DFT results

Calculations on a neutral Ga atom on Al's site in H-terminated AlN(000-1) (H on three top atoms in four, 1.00 nm² cell) with ωB97M-V//r2SCAN+rVV10 (remark: r2SCAN+rVV10 missed its lab check) yield a segregation energy from the sixth atomic layer to the second atomic layer (negative if favourable) of -0.07 eV and a segregation energy from the sixth atomic layer to the fourth atomic layer (negative if favourable) of -0.01 eV.